DFT results

According to PBE+D3(BJ), GaB5N3P3 in Amm2, No. 38 (pressure: 1 GPa) has a DOS within ~0.4 eV of E_F of 0.025 states/eV per atom.
According to PBEsol, Ga3As2Sb in P2/m, No. 10 (same cell size and shape as In3As2Sb) has a DOS within ~0.4 eV of E_F of 0.484 states/eV per atom.
According to revTPSS, ZrMoSi4 (zirconium molybdenum silicide) in P2, No. 3 has a DOS within ~0.4 eV of E_F of 0.312 states/eV per atom.
At the PBEsol level, TaRu3 in R-3m shows a DOS within ~0.4 eV of E_F of 1.115 states/eV per atom.